Computed values

Co2F6Fe (C2/m, No. 12) was studied in r2SCAN+U, where its ratio of bulk modulus to shear modulus equals 3.27, its speed of sound (longitudinal) equals 5.58 km/s, its transverse sound velocity equals 2.60 km/s, its average elastic wave velocity vm equals 2.93 km/s, its TD equals 384 K and its κ_min equals 1.2 W/(m·K).
Within DFT-r2SCAN, Li7Sn2 (Cmmm, No. 65) (remark: metallic, and in good metals electrons carry most of the heat) is found to have a ratio of bulk modulus to shear modulus of 1.10, a speed of sound (longitudinal) of 4.63 km/s, a transverse sound velocity of 2.97 km/s, an average elastic wave velocity vm of 3.26 km/s, a TD of 373 K and a κ_min of 0.87 W/(m·K).
Within DFT-r2SCAN, full-Heusler HfRu2Sn is found to have a ratio of bulk modulus to shear modulus of 1.78, a speed of sound (longitudinal) of 5.49 km/s, a transverse sound velocity of 3.11 km/s, an average elastic wave velocity vm of 3.46 km/s, a TD of 405 K and a κ_min of 1.0 W/(m·K).
Within DFT-r2SCAN, TbNiIn (P-62m) (remark: metallic, and in good metals electrons carry most of the heat) is found to have a ratio of bulk modulus to shear modulus of 3.45, a speed of sound (longitudinal) of 3.74 km/s, a transverse sound velocity of 1.71 km/s, an average elastic wave velocity vm of 1.93 km/s, a TD of 212 K and a κ_min of 0.54 W/(m·K).